* Sc11V8C19 (space group R3m): r²SCAN (remark: the magnetic order is undecided) net spin moment 0.01 μ_B/atom